Computed values

- ordered Cs0.5K0.5Cl (P4/mmm, No. 123): LDA static relative permittivity 12
- ordered Al0.5In0.5GaO3 (R3, No. 146): PBE static relative permittivity 15